Simulation summary

Crystal; System; Method; Remark; Thermodynamic transition level ε(0/-1) relative to the valence band maximum of amorphous La₂O₃ [eV]
an O vacancy with added H near the interface of amorphous La2O3 on amorphous SiO2; 2.4 Å into the amorphous La2O3 from interface 1; TASK; "one site in one model; the glass itself may hold the carrier; includes a wider rearrangement of the stack; the same calculation in HSE06 missed its lab check"; 4.17
vacant O site near the boundary between non-crystalline La₂O₃ and non-crystalline HfO₂; interface 1, depth 1.3 Å into a-HfO₂, CN(Hf) = 3, CN(La) = 1; r2SCAN meta-GGA; "one site in one model; a metastable level in HSE06; the glass itself may hold the carrier; the same calculation in HSE06 missed its lab check"; 3.47